Simulation summary

When Bi₂Zn₃S₂Cl₈ in C2/m is calculated with PBE+D3(BJ), the computed band gap is 2.66 eV.